Computed values

SOGGA gives NpSb2 [Cmce] (remark: doubtful: it includes the strain energy of another functional's geometry) a formation energy of -0.1 eV per atom. r2SCAN gives In1 Sn1 [P6̄m2, no. 187] a formation energy of 0.1 eV per atom. WC predicts that Hg1 S3 Zn2 [R3m, no. 160] (remark: doubtful: it includes the strain energy of another functional's geometry) has a formation energy of -0.6 eV per atom. LDA gives Cd2 Cu1 Ga1 Se4 [Pmn2₁, no. 31] (remark: doubtful: it includes the strain energy of another functional's geometry) a formation energy of -0.4 eV per atom. MACE-MPA-0 (machine-learned potential) predicts that As4 Cd1 Sn2 Zn1 [I4̄, no. 82] has a formation energy of -0.2 eV per atom. PBEsol gives Nb1 O4 V1 [P2/c, no. 13] a formation energy of -2.5 eV per atom. r2SCAN gives Ag8 Pd3 [C2/m, no. 12] a formation energy of -0.1 eV per atom. r2SCAN gives InGa4P3NSb [Cm] a formation energy of -0.3 eV per atom. MACE-MPA-0 (machine-learned potential) gives Pt3 Ti5 [Cmmm, no. 65] a formation energy of -0.7 eV per atom. PBEsol gives Ir2 Ni1 O6 [P4₂/mnm, no. 136] a formation energy of -0.9 eV per atom. MACE-MPA-0 (machine-learned potential) gives CuZn2Al [Pmmn] a formation energy of -0.1 eV per atom. r2SCAN gives P3 Sb1 Si2 Zn2 [C2, no. 5] a formation energy of -0.3 eV per atom. MACE-MPA-0 (machine-learned potential) gives Fe1 Ir2 Pd1 [R3m, no. 160] a formation energy of 0.0 eV per atom. HSE06+D3(BJ) predicts that a 2D sheet of Hf1 S6 Sn1 Ti1 [Cm, no. 8] (1L) (remark: doubtful: it includes the strain energy of another functional's geometry) has a formation energy of -1.2 eV per atom. WC predicts that lanthanum copper oxide [Cmce, no. 64] (remark: doubtful: it includes the strain energy of another functional's geometry) has a formation energy of -2.7 eV per atom. r2SCAN predicts that B3 C1 Ga4 V8 [R3m, no. 160] has a formation energy of -0.4 eV per atom. MACE-MPA-0 (machine-learned potential) predicts that Cu3NiAl4 [P4/mmm] has a formation energy of -0.3 eV per atom. r2SCAN gives Pd1 Pt2 Zn3 Zr3 [P6̄2m, no. 189] a formation energy of -0.8 eV per atom. PBEsol gives Cd2 F5 K1 [Immm, no. 71] a formation energy of -2.3 eV per atom. HSE06 predicts that C1 Ge1 Si1 [Cm, no. 8] (remark: doubtful: it includes the strain energy of another functional's geometry) has a formation energy of 0.4 eV per atom. PBEsol predicts that Br4 Ca1 Li1 Na1 [Cm, no. 8] has a formation energy of -1.9 eV per atom. HSE06 predicts that Ba4PtAg2 [C2/m] (remark: doubtful: it includes the strain energy of another functional's geometry) has a formation energy of -0.4 eV per atom. PBEsol gives As1 H1 Rb2 Zn1 [P2₁/m, no. 11] a formation energy of -0.3 eV per atom. HSE06+D3(BJ) predicts that S2 V3 [I4/mmm, no. 139] (remark: doubtful: it includes the strain energy of another functional's geometry) has a formation energy of -0.9 eV per atom. PET-OMAD-S (machine-learned potential) gives rubidium silver bismuth chloride [I4/m, no. 87] a formation energy of -1.3 eV per atom. r2SCAN+rVV10 predicts that Ge2SbTe3 [P21/m] has a formation energy of 0.0 eV per atom. PBEsol gives Ca1 I6 K1 Sb1 [P312, no. 149] a formation energy of -1.2 eV per atom. PET-OMat-S (machine-learned potential) predicts that Mg5 Sn2 [Ibam, no. 72] has a formation energy of -0.1 eV per atom. WC predicts that Ca1 Ga2 Ru1 [R3̄m, no. 166] (remark: doubtful: it includes the strain energy of another functional's geometry) has a formation energy of -0.3 eV per atom. r2SCAN predicts that SrRuZnP [P4/nmm] has a formation energy of -0.7 eV per atom. r2SCAN predicts that GdBiS3 [Cm] (remark: doubtful: it includes the strain energy of another functional's geometry) has a formation energy of -1.3 eV per atom. WC predicts that ordered Ba₀.₇₅Sr₀.₂₅Si₂ [P3̄m1, no. 164] (remark: doubtful: it includes the strain energy of another functional's geometry) has a formation energy of -0.4 eV per atom.